Calculated properties

Compound  Symmetry  Method  Average electron effective mass [mₑ]
LiNpCl6 (lithium neptunium chloride)  R-3  r2SCAN+rVV10  13.00